Computed values

Q: What does r2SCAN+rVV10 give for a polar Pca2_1 Hf₀.₅Zr₀.₅O₂(001) slab between the (110) faces of two molybdenum electrodes shorted together (8 cation planes thick, ordered alloy, bcc Mo strained to fit the film, abrupt single-domain model, polarization counted from cubic fluorite, with Ti in place of the metal of the electrode's first plane at its top interface, polarized toward the top interface, at the interface that the polarization points away from) (remark: not checked against measurements)?
A: The 2D density of O(film)···Mo(electrode) close contacts is 18.9 per nm², the shortest distance from a film oxygen atom to an electrode molybdenum atom is 2.08 angstrom, the mean interfacial bond length between film O and electrode Mo is 2.19 angstrom, the 2D density of Zr(film)···Mo(electrode) close contacts is 13.9 per nm², the shortest distance from a film zirconium atom to an electrode molybdenum atom is 2.93 angstrom and the mean interfacial bond length between film Zr and electrode Mo is 3.36 angstrom.